Formula	System	Method	Maximum site-projected spin moment [μ_B]	E(ε) − E(0) [meV per atom]	σ (uniaxial, tension positive) [GPa]
CaFeSi2O6 hedenbergite	-2.25% uniaxial strain along [001]	PBEsol	3.584	3.111	-3.812